Simulation summary

compound; case; method; remark; energy cost of releasing the etch product from the surface into the gas phase [eV]
(100)-oriented HfF4 surface; reaction HfBr3* + F* → Hf vacancy + HfFBr3(g) at a top Hf atom (originally bonded to 6 F), A = 1.52 nm² per surface cell; HSE06-D3(BJ)//r2SCAN+rVV10; "not checked against measurements; a state may be metastable"; 2.66
amorphous Al2O3 with 7.2 F/nm²; reaction Al(C2H5)3* → Al vacancy + Al(C2H5)3(g) at a top Al atom (originally bonded to 2 O and 2 F), A = 1.11 nm² per surface cell; r2SCAN+rVV10; "not checked against measurements; a state may be metastable; one patch of a glass that a learned potential made; the surface is metastable, as it has a lower form"; 1.56
(100)-oriented HfF4 surface; reaction Hf(CF3COO)* + 3 F* → Hf vacancy + HfF3(CF3COO)(g) at a top Hf atom (originally bonded to 6 F), A = 1.52 nm² per surface cell; r2SCAN+rVV10; not checked against measurements; 4.04
fluorinated wurtzite ZnO(10-10), with 11.9 F per nm²; reaction Zn(Me2amd)* + F* → Zn vacancy + ZnF(Me2amd)(g) (Me2amd = N,N'-dimethylacetamidinate) at a top Zn atom (originally bonded to 4 F and 1 O), 1.34 nm² cell; r2SCAN+rVV10; "not checked against measurements; the surface is metastable, as it has a lower form"; 3.12
amorphous HfO2 with 6.7 F/nm²; reaction HfBr* + 3 F* → Hf vacancy + HfF3Br(g) at a top Hf atom (originally bonded to 5 F and 1 O), A = 1.19 nm² per surface cell; RPBE//r2SCAN+rVV10; "not checked against measurements; one patch of a glass that a learned potential made; the surface is metastable, as it has a lower form"; 1.36
(001)-oriented CuCl2 surface; reaction Cu(C2H5)* + Cl* → Cu vacancy + CuCl(C2H5)(g) at a top Cu atom (originally bonded to 4 Cl), A = 1.67 nm² per surface cell; rev-vdW-DF2//r2SCAN+rVV10; "not checked against measurements; a lower magnetic state may exist; a state may be metastable; an electron also moves, which the equation doesn't show; its electronic state is in doubt"; 3.19
(01-12) surface of α-AlF3 at its pentacoordinate site; reaction Al(NMe2)2* + F* → Al vacancy + AlF(NMe2)2(g) at a top Al atom (originally bonded to 5 F), A = 1.92 nm² per surface cell; r2SCAN+rVV10; "not checked against measurements; a state may be metastable"; 4.70
(0001)-oriented LaF3 surface; reaction LaCl3* → La vacancy + LaCl3(g) at a top La atom (originally bonded to 9 F), A = 1.33 nm² per surface cell; HSE06-D3(BJ)//r2SCAN+rVV10; not checked against measurements; 6.67